B4 ZnO, Ga_Zn-Vac_O complex, net spin 0 μB at charge +3 and 1 μB at charge +2, in a metastable form at charge +3 by HISS (remark: one charge is never the lowest (negative U); the pair isn't bound at some charges; such values missed their lab check) -> reorganisation energy λ for q = +3, starting at the q = +2 equilibrium geometry 1.45 eV, Huang–Rhys factor on the q = +3 potential energy surface, starting from the q = +2 structure 75, 1D effective phonon energy ħΩ, charge +3, +3/+2 CCD 17 meV, 1D effective phonon energy ħΩ, charge +2, +3/+2 CCD 21 meV
α-quartz SiO₂ (P3₂21), B_Si-P_Si complex, net spin 1 μB at charge -1 and 0 μB at charge -2, in a metastable form at charge -1 by r²SCAN (remark: one charge is never the lowest (negative U); the pair isn't bound at some charges; such values missed their lab check) -> reorganisation energy λ for q = -1, starting at the q = -2 equilibrium geometry 2.74 eV, reorganisation energy λ for q = -2, starting at the q = -1 equilibrium geometry 2.60 eV
hexagonal La₂O₃, Oᵢ defect, net spin 0 μB at charge 0 and 1 μB at charge -1, in a metastable form at charge -1 by HISS (remark: one charge is never the lowest (negative U); such values missed their lab check) -> reorganisation energy λ for q = 0, starting at the q = -1 equilibrium geometry 1.08 eV, Huang–Rhys factor on the q = 0 potential energy surface, starting from the q = -1 structure 31, 1D effective phonon energy ħΩ, charge 0, 0/-1 CCD 30 meV, 1D effective phonon energy ħΩ, charge -1, 0/-1 CCD 28 meV
wurtzite GaN (P63mc), Fe on Ga's site next to interstitial F, net spin 3 μB at charge +1 and 4 μB at charge 0, in a metastable form at charge 0 by DD-r2SCAN (remark: the same atoms are lower as another defect; may be a broken-symmetry spin state; the pair isn't bound at some charges; from an extrapolated curve; such values missed their lab check) -> reorganisation energy λ for q = +1, starting at the q = 0 equilibrium geometry 0.63 eV, Huang–Rhys factor on the q = +1 potential energy surface, starting from the q = 0 structure 18
corundum (Al₂O₃), Cl_O defect, net spin 1 μB at charge 0 and 0 μB at charge -1 by HSE06 (remark: one charge is never the lowest (negative U); such values missed their lab check) -> reorganisation energy λ for q = 0, starting at the q = -1 equilibrium geometry 1.86 eV, Huang–Rhys factor on the q = 0 potential energy surface, starting from the q = -1 structure 31, 1D effective phonon energy ħΩ, charge 0, 0/-1 CCD 54 meV, 1D effective phonon energy ħΩ, charge -1, 0/-1 CCD 60 meV, PL band width W(0 K) for hole capture by the -1 state 0.84 eV
α-GeSe, Pdᵢ defect by r2SCAN+rVV10 with HSE06 band edges (remark: a lower state may be missing; a charge may not be stable; unreliable, as a larger cell changes the relaxation energy greatly) -> reorganization energy for electron capture by the q = +1 defect 0.26 eV, average phonon energy ⟨ħω⟩ for electron trapping at a defect of charge +1 16 meV
HfZrO4 (Pc), Y on Zr's site, net spin 1 μB at charge 0 and 0 μB at charge -1 by HISS (remark: the same atoms are lower as another defect; such values missed their lab check) -> reorganisation energy λ for q = 0, starting at the q = -1 equilibrium geometry 1.26 eV, Huang–Rhys factor on the q = 0 potential energy surface, starting from the q = -1 structure 38, 1D effective phonon energy ħΩ, charge 0, 0/-1 CCD 28 meV, reorganisation energy λ for q = -1, starting at the q = 0 equilibrium geometry 1.43 eV, Huang–Rhys factor on the q = -1 potential energy surface, starting from the q = 0 structure 41, 1D effective phonon energy ħΩ, charge -1, 0/-1 CCD 30 meV
rutile SnO2 (P42/mnm), vacancy of O, net spin 1 μB at charge +1 and 0 μB at charge 0 by r²SCAN (remark: such values missed their lab check) -> reorganisation energy λ for q = +1, starting at the q = 0 equilibrium geometry 0.85 eV, Huang–Rhys factor on the q = +1 potential energy surface, starting from the q = 0 structure 35, 1D effective phonon energy ħΩ, charge +1, +1/0 CCD 18 meV, 1D effective phonon energy ħΩ, charge 0, +1/0 CCD 19 meV, PL band width W(0 K) for hole capture by the 0 state 0.44 eV
tetragonal GeO₂, Os_Ge defect, net spin 0 μB at charge +2 and 1 μB at charge +1 by DD-r2SCAN (remark: a lower electronic state was found; such values missed their lab check) -> reorganisation energy λ for q = +2, starting at the q = +1 equilibrium geometry 0.82 eV, Huang–Rhys factor on the q = +2 potential energy surface, starting from the q = +1 structure 11, 1D effective phonon energy ħΩ, charge +2, +2/+1 CCD 69 meV, reorganisation energy λ for q = +1, starting at the q = +2 equilibrium geometry 0.84 eV, Huang–Rhys factor on the q = +1 potential energy surface, starting from the q = +2 structure 11, 1D effective phonon energy ħΩ, charge +1, +2/+1 CCD 70 meV
4H-SiC, Ge_Si-Mg_Si complex, on the hexagonal site of Si and the quasi-cubic site of Si, net spin 2 μB at charge 0 and 1 μB at charge -1 by HSE06 (remark: the pair isn't bound at some charges; such values missed their lab check) -> reorganisation energy λ for q = 0, starting at the q = -1 equilibrium geometry 0.29 eV, Huang–Rhys factor on the q = 0 potential energy surface, starting from the q = -1 structure 4.1, 1D effective phonon energy ħΩ, charge 0, 0/-1 CCD 60 meV, reorganisation energy λ for q = -1, starting at the q = 0 equilibrium geometry 0.32 eV, Huang–Rhys factor on the q = -1 potential energy surface, starting from the q = 0 structure 4.2, 1D effective phonon energy ħΩ, charge -1, 0/-1 CCD 66 meV
rutile TiO₂ (P4₂/mnm), Re_Ti defect, net spin 0 μB at charge +3 and 1 μB at charge +2 by r²SCAN (remark: depends on the cell's size; from an extrapolated curve; such values missed their lab check) -> reorganisation energy λ for q = +2, starting at the q = +3 equilibrium geometry 0.81 eV, Huang–Rhys factor on the q = +2 potential energy surface, starting from the q = +3 structure 21
β-Si₃N₄, Al_Si-Si_N complex, on the N site with 3 Si neighbours at a mean 1.73 Å, net spin 1 μB at charge +1 and 0 μB at charge 0 by r²SCAN (remark: one charge is never the lowest (negative U); the pair isn't bound at some charges; such values missed their lab check) -> reorganisation energy λ for q = +1, starting at the q = 0 equilibrium geometry 0.82 eV, Huang–Rhys factor on the q = +1 potential energy surface, starting from the q = 0 structure 19, 1D effective phonon energy ħΩ, charge +1, +1/0 CCD 35 meV, reorganisation energy λ for q = 0, starting at the q = +1 equilibrium geometry 1.06 eV, Huang–Rhys factor on the q = 0 potential energy surface, starting from the q = +1 structure 19, 1D effective phonon energy ħΩ, charge 0, +1/0 CCD 49 meV